[r²SCAN molecular dynamics] (110) face of silicon with every top atom singly terminated by hydrogen and a subsequent HCl loading of 3.2 nm⁻², recoil ejection of Cl from the surface, outermost Cl coordinated to 1 Si of the surface, one run after a 5.304 eV kick straight out along the normal, lateral cell area 1.25 nm², 0 K: polar ejection angle θ of Cl2(SiH) at the moment of escape = 19 deg, in-plane centre-of-mass kinetic energy of the Cl2(SiH) group as it comes free = 0.01 eV, rotational and vibrational kinetic energy of Cl2(SiH) on leaving the surface = 1.00 eV, substrate kinetic energy as Cl2(SiH) escapes from the surface = 0.54 eV, Δr_max of the slab atoms as the ejected Cl2(SiH) comes clear = 1.74 angstrom